With a mean-field microkinetic model on r²SCAN+rVV10//rev-vdW-DF2 (worse than guessing on published processes), we obtain for thermally activated (plasma-free) ALD of NiSi on NiSi(111) exposing both Ni and Si, half-cycles in the order NiCl₂, SiH₂Cl₂ (doses: 10 Pa for 2 s then 100 Pa for 10 s, with 5 s purges) (remark: this model missed its lab check; growth from the precursor alone may be false; self-limited growth, off the film's composition; the amount may depend on the film's assumed reach) a net GPC (Ni, 300 °C) of 1.3 atoms/nm², a net GPC (Si, 300 °C) of 0.59 atoms/nm², a net GPC (Ni, 400 °C) of 8.1 atoms/nm² and a net GPC (Si, 400 °C) of 5.4 atoms/nm².